r2SCAN gives Zr2Ge (zirconium germanide) (#189) a percentage change in lattice constant a for a volume change of 1% of 0.30 and an axial strain εc (%) at a volume strain of 1% of 0.41.
r2SCAN predicts that Ta4CoP (tantalum cobalt phosphide) (#124) has a percentage change in lattice constant a for a volume change of 1% of 0.33 and an axial strain εc (%) at a volume strain of 1% of 0.35.
r²SCAN+rVV10 predicts that InSnF3 (Cm) has a percentage change in lattice constant a for a volume change of 1% of 0.40, a percent change in lattice parameter b per 1% change in volume of 0.31 and an axial strain εc (%) at a volume strain of 1% of 0.15.
r²SCAN+U gives BaMo2(PO4)3 (R-3c) (remark: In frozen waves, with the same functional and other k-points, the mode nearest to the one at 718i cm⁻¹ lies at 791i, so that frequency is doubtful; In frozen waves, with the same functional and other k-points, the mode nearest to the one at 571i cm⁻¹ lies at 523i, so that frequency is doubtful) a percentage change in lattice constant a for a volume change of 1% of 0.41 and an axial strain εc (%) at a volume strain of 1% of 0.19.
r2SCAN predicts that Ta5B6 (Cmmm) has a percentage change in lattice constant a for a volume change of 1% of 0.32, a percent change in lattice parameter b per 1% change in volume of 0.33 and an axial strain εc (%) at a volume strain of 1% of 0.35.
r²SCAN+rVV10 gives digallium pentatelluride (Ga2Te5) (#12) a percentage change in lattice constant a for a volume change of 1% of 0.54, a percent change in lattice parameter b per 1% change in volume of 0.08 and an axial strain εc (%) at a volume strain of 1% of 0.53.
r²SCAN+U predicts that ZnCoF6 (R-3) has a percentage change in lattice constant a for a volume change of 1% of 0.50 and an axial strain εc (%) at a volume strain of 1% of -0.01.
r2SCAN gives Al3 Cu1 P2 Se2 (#115) a percentage change in lattice constant a for a volume change of 1% of 0.32 and an axial strain εc (%) at a volume strain of 1% of 0.36.
r2SCAN predicts that monoclinic yttria (#12) has a percentage change in lattice constant a for a volume change of 1% of 0.49, a percent change in lattice parameter b per 1% change in volume of 0.24 and an axial strain εc (%) at a volume strain of 1% of 0.31.
r2SCAN predicts that HfFe2Si2 (hafnium iron silicide) (#57) has a percentage change in lattice constant a for a volume change of 1% of 0.30, a percent change in lattice parameter b per 1% change in volume of 0.35 and an axial strain εc (%) at a volume strain of 1% of 0.35.
r2SCAN gives intermetallic BaRhIn2 (#63) a percentage change in lattice constant a for a volume change of 1% of 0.08, a percent change in lattice parameter b per 1% change in volume of 0.78 and an axial strain εc (%) at a volume strain of 1% of 0.14.
r2SCAN predicts that tetragonal SRO (#140) has a percentage change in lattice constant a for a volume change of 1% of 0.36 and an axial strain εc (%) at a volume strain of 1% of 0.28.
r2SCAN predicts that ZrCuSiAs-type LaMnAsO (#129) has a percentage change in lattice constant a for a volume change of 1% of 0.25 and an axial strain εc (%) at a volume strain of 1% of 0.50.
r2SCAN gives intermetallic MnCoAl2 (#123) a percentage change in lattice constant a for a volume change of 1% of 0.27 and an axial strain εc (%) at a volume strain of 1% of 0.45.
r2SCAN predicts that B1 F1 Mg2 O3 (#62) has a percentage change in lattice constant a for a volume change of 1% of 0.27, a percent change in lattice parameter b per 1% change in volume of 0.45 and an axial strain εc (%) at a volume strain of 1% of 0.29.
r²SCAN+U gives AgFeV2O7 (silver iron vanadium oxide) (#2) a percentage change in lattice constant a for a volume change of 1% of 0.24, a percent change in lattice parameter b per 1% change in volume of 0.52 and an axial strain εc (%) at a volume strain of 1% of 0.34.